Computed values

bare Ru(0001) surface, reaction HfCl4 → HfCl3* + Cl* at a full inhibitor layer of benzenethiol (bound by PhSH → C6H5S* + ½ H2; 1.9 per nm²), less one molecule per cell,, 1.57 nm² cell, gas at 10 Pa by transition-state theory on rev-vdW-DF2//r2SCAN+rVV10 (remark: not checked against measurements; the product can fall back, so it assumes a further step that takes 1 s; with estimated vibrations) → common logarithm of the net per-site reaction rate in s⁻¹ at 150 °C, competition from other reactions ignored -1.6, common logarithm of the net per-site reaction rate in s⁻¹ at 250 °C, competition from other reactions ignored -1.2, common logarithm of the net per-site reaction rate in s⁻¹ at 350 °C, competition from other reactions ignored -0.9
tungsten (110) surface with an ordered (2×1) oxygen adlayer in three-fold hollows at half-monolayer coverage, reaction Hf(NMe2)4 → C8H23HfN4* + H* (by C-H scission, on the surface's metal atoms; Hf(NMe2)4 = tetrakis(dimethylamido)hafnium) at a full inhibitor layer of aniline (bound by aniline → C6H6N* + ½ H2; 3.5 per nm²), less one molecule per cell,, 1.70 nm² cell by r2SCAN+rVV10 (remark: not checked against measurements; a product has no bond to the surface, and might desorb) → ΔE_r for forming the adsorbed products from the non-interacting reactants -0.88 eV
Si(100)-(2×1), with one NH2 and one H on each dimer, and every NH2 on the same side of the row, reaction N-H* + RuCp2 → N-Ru(C5H5)* + CpH (RuCp2 = bis(cyclopentadienyl)ruthenium), 1.18 nm² cell by r2SCAN+rVV10 (remark: this method missed its lab check on barriers; a higher saddle may lie on the way) → activation energy from the adsorbed state 2.32 eV, transition-state energy referenced to the reactants at infinite separation 1.63 eV
hydroxylated monoclinic ZrO2(-111), with 4.5 bridging OH per nm², tetrakis(dimethylamido)zirconium adsorbed on a full inhibitor layer of butanethiol (bound by BuSH + OH* → C4H9S* + H2O; 3.0 per nm²), 1.33 nm² cell, gas at 10 Pa by transition-state theory on r2SCAN+rVV10 (remark: not checked against measurements; with estimated vibrations) → common logarithm of the fraction of sites occupied by the intact molecule at equilibrium at 250 °C, disregarding reactions -12.4
bare Cu(111) surface, reaction Si(OH)(OtBu)3 → Si(OtBu)3* + OH* (Si(OH)(OtBu)3 = tris(tert-butoxy)(hydroxy)silane), 1.48 nm² cell by RPBE//r2SCAN+rVV10 (remark: r2SCAN+rVV10 missed its lab check on barriers) → activation energy from the adsorbed state 2.53 eV, transition-state energy referenced to the reactants at infinite separation 3.32 eV
chlorinated monoclinic HfO2(-111), with 2.3 terminal Cl and 6.9 bridging Cl per nm², reaction Mo(CO)6 → Mo(CO)5* + CO, 1.31 nm² cell by r2SCAN+rVV10 (remark: includes the strain of a crowded layer) → d_TS(Mo–Cl) of the bond formed in the reaction 3.12 Å, Mo–C separation at the saddle point for the bond that breaks 3.08 Å, lower limit of the transition-state imaginary frequency 97 cm-1, ZPE contribution to the energy of the transition state measured from the separated reactants -0.04 eV
GaN(0001) with three OH and one H2O per four surface Ga atoms, reaction O-H* + MoO2Cl2 → O-MoO2Cl* + HCl, 1.05 nm² cell, gas at 10 Pa by transition-state theory on ωB97M-V//r2SCAN+rVV10 (remark: r2SCAN+rVV10 missed its lab check on sticking probabilities; a lower path may exist; includes a rearrangement of the surface; other bonds change too; the polar slab has an unscreened field; the slab has a lower form) → Arrhenius activation energy of the surface reaction starting from the adsorbed state at 250 °C 1.12 eV, log10 of the surface reaction rate constant relative to the adsorbed state, k in s⁻¹, T = 250 °C 1.9
β-Si3N4(0001) with 6.0 OH and 6.0 NH per nm², carrying the product of O-H* + Mo(NtBu)2(NMe2)2 → O-Mo(NtBu)2(NMe2)* + HNMe2, reaction Mo(NtBu)2(NMe2)* + H2 → MoH(NtBu)2* + HNMe2, 1.50 nm² cell, gas at 10 Pa by transition-state theory on HSE06-D3(BJ)//r2SCAN+rVV10 (remark: not checked against measurements; the precursor's own reaction is doubtful; the reference surface relaxed to a lower form; the slab has a lower form) → log10 of the backward rate constant (s⁻¹) at 250 °C 0.1, −k_B d ln k_des/d(1/T) of the gaseous product at 250 °C 0.85 eV, log10 of the desorption rate constant of the gaseous product in s⁻¹ at 250 °C 9.4, log10 of the reactive sticking coefficient at 250 °C -16.2
dried amorphous SiO2, with strained, exposed Si and 1.4 free OH per nm², reaction O-H* + RuCp2 → O-Ru(C5H5)* + CpH (RuCp2 = bis(cyclopentadienyl)ruthenium), 1.45 nm² cell by ωB97M-V//r2SCAN+rVV10 (remark: r2SCAN+rVV10 missed its lab check on barriers; one patch of a glass that a learned potential made; the slab has a lower form) → activation energy from the adsorbed state 2.26 eV, transition-state energy referenced to the reactants at infinite separation 1.41 eV
amorphous MoO3 with 4.1 OH per nm² (a model of molybdenum's native oxide), carrying the product of O-H* + Ru(acac)2(CO)2 → O-Ru(acac)(CO)2* + Hacac, H2 adsorbed, 1.46 nm² cell, gas at 10 Pa by transition-state theory on HSE06-D3(BJ)//r2SCAN+rVV10 (remark: not checked against measurements; one patch of a glass that a learned potential made; the precursor's own reaction is doubtful) → common logarithm of the fraction of sites occupied by the intact molecule at equilibrium at 250 °C, disregarding reactions -7.6
bare TiN(100), reaction Ru(tmm)(CO)3 → Ru(tmm)(CO)2* + CO* (Ru(tmm)(CO)3 = tricarbonyl(trimethylenemethane)ruthenium) at a full inhibitor layer of butanoic acid (bound by nPrCOOH → C4H7O2* + ½ H2; 5.6 per nm²), 1.78 nm² cell, gas at 10 Pa by transition-state theory on optB88-vdW//r2SCAN+rVV10 (remark: not checked against measurements; from a constrained structure, not a true saddle; with estimated vibrations) → log10 of the reactive sticking coefficient at 250 °C -47.6
bare Rh(111) surface, bis(ethylcyclopentadienyl)ruthenium adsorbed on a full inhibitor layer of (dimethylamino)trimethylsilane (bound by SiMe3(NMe2) → SiC5H14N* + ½ H2; 2.0 per nm²), 0.99 nm² cell by r2SCAN+rVV10 (remark: not checked against measurements; crowded by its periodic images; r2SCAN+rVV10's magnetism here may be an artefact) → molecular adsorption energy (negative if bound) -1.10 eV
wurtzite CoO(0001) with 5.7 bridging OH per nm² (a model of cobalt's native oxide), reaction MoCl5 → MoCl4* + Cl* at a full inhibitor layer of 3-hexyne (bound by hexyne + H* → C6H11*; 2.8 per nm²), 1.40 nm² cell by HSE06-D3(BJ)//r2SCAN+rVV10 (remark: not checked against measurements) → ΔE_r for forming the adsorbed products from the non-interacting reactants -0.55 eV
bare Pt(111) surface, reaction MoO2Cl2 → MoO2Cl* + Cl* at a full inhibitor layer of acetic acid (bound by AcOH → C2H3O2* + ½ H2; 7.2 per nm²), 1.67 nm² cell, gas at 10 Pa by transition-state theory on rev-vdW-DF2//r2SCAN+rVV10 (remark: not checked against measurements; an inhibitor lifts off the surface, over an unknown barrier; from a constrained structure, not a true saddle; includes a rearrangement of the surface; the inhibitors move aside, over an unknown barrier; the top may be a constrained point on the way into the layer; with estimated vibrations) → Arrhenius activation energy of the surface reaction starting from the adsorbed state at 400 °C 1.41 eV, log10 of the surface reaction rate constant relative to the adsorbed state, k in s⁻¹, T = 400 °C 2.1, log10 of the backward rate constant (s⁻¹) at 400 °C 2.2, log10 of the site-normalised forward rate (s⁻¹) at 400 °C, reverse step neglected -7.5
disordered RuO2 layer on Ru(0001), with 3.8 OH per nm² (a model of ruthenium's native oxide), carrying the product of O-H* + RuO4 → O-RuO3(OH)*, H2 adsorbed, 1.57 nm² cell, gas at 10 Pa by transition-state theory on rev-vdW-DF2//r2SCAN+rVV10 (remark: not checked against measurements; its electronic state is in doubt; one patch of a glass that a learned potential made; the reference surface relaxed to a lower form) → common logarithm of the fraction of sites occupied by the intact molecule at equilibrium at 250 °C, disregarding reactions -10.9
bare Mo(110) surface, tricarbonyl(1,3-cyclohexadiene)ruthenium adsorbed, 1.12 nm² cell by r2SCAN+rVV10 → closest approach of the molecule's Ru to any surface Mo atom 2.74 Å
amorphous Al2O3 with 7.2 OH per nm², reaction O-H* + Si3H8 → O-SiH2(SiH3)* + SiH4, 1.11 nm² cell, gas at 10 Pa by transition-state theory on ωB97M-V//r2SCAN+rVV10 (remark: r2SCAN+rVV10 missed its lab check on sticking probabilities; one patch of a glass that a learned potential made; other bonds change too; the slab has a lower form; with estimated vibrations) → log10 of the backward rate constant (s⁻¹) at 250 °C -6.9, log10 of the reactive sticking coefficient at 250 °C -8.3
H-terminated 4H-SiC(0001) (one H per surface Si atom), reaction Si-H* + Hf(OtBu)4 → Si-Hf(OtBu)3* + tBuOH (Hf(OtBu)4 = tetrakis(tert-butoxo)hafnium), 1.56 nm² cell, gas at 10 Pa by transition-state theory on HSE06-D3(BJ)//r2SCAN+rVV10 (remark: r2SCAN+rVV10 missed its lab check on sticking probabilities; from a constrained structure, not a true saddle; on the hexagonally stacked one of this polytype's two terraces; with estimated vibrations) → Arrhenius activation energy of the surface reaction starting from the adsorbed state at 250 °C 2.21 eV, log10 of the surface reaction rate constant relative to the adsorbed state, k in s⁻¹, T = 250 °C -12.5, log10 of the reactive sticking coefficient at 250 °C -23.6